formula & space group & case & method & result \\
\hline
SiC & I-4m2 & B substituting for Si, under +1% of biaxial strain in the (001) plane, 12.5% B & PBE & cell parameter a 3.133 Å; lattice constant c 4.236 Å; ⟨d$_{NN}$⟩ (dopant site, 4-fold coordination) 1.788 Å; volume change per atom -2.777 % \\
ordered Si$_{0.5}$Sn$_{0.5}$ & P1 & - & LDA & cell parameter a 4.188 Å; b lattice parameter 7.246 Å; lattice constant c 7.296 Å \\